Computed values

hybrid DFT (HSE06) gives intermetallic W₂PtAg (Amm2) (remark: doubtful: it includes the strain energy of another functional's geometry) a formation energy of 0.44 eV per atom. DFT (r2SCAN) predicts that Sc₂SbTe (R3m) has a ρ(300 K) of 56.8 μΩ-cm. DFT-PBEsol gives the strontium zinc nitride Sr₂ZnN₂ (C2/m) a formation energy of -0.55 eV per atom. DFT-PBEsol predicts that tetragonal scheelite bismuth vanadate (biaxially strained by -2% in the (001) plane) has a low-frequency dielectric constant of 42.5. Measurements on unstrained BiVO4 (monoclinic scheelite) find a static permittivity of 68 (ceramic, at microwave frequency). DFT-PBEsol predicts that the gold cobalt phosphide AuCoP (P4/nmm) has a min. optical phonon freq. at Γ (imag. as negative) of 41.51 1/cm. hybrid DFT (HSE06) predicts that the titanium vanadium nitride TiVN (P3m1) has a near-Fermi-level density of states (DOS, window half-width ≈ 0.2 eV) of 0.252 states/eV per atom, an average Fermi velocity of 3.107 10⁵ m/s, a shear modulus (VRH average) of 119.9 GPa, an aggregate Young's modulus Y (VRH) of 309.4 GPa, an elastic tensor component C11 of 452.1 GPa and an elastic tensor component C12 of 173.7 GPa. DFT-PBEsol gives VRh2 (Cmcm) a formation energy of -0.35 eV per atom. DFT (LDA) predicts that the silver aluminum indium telluride Ag₃AlIn₂Te₆ (C2) has an average volume per atom of 31.0 Å³/atom.